Calculated properties

Q: What does r²SCAN give for H segregated at the Σ9 (221)[1-10] symmetric tilt grain boundary in bcc Mo (lowest-energy site, one solute atom per 0.89 nm²)?
A: The nearest Mo neighbor distance of the H solute is 1.92 angstrom, the net Bader charge of the H solute is -0.48 e and the Voronoi volume of the H solute is 11.4 Å³.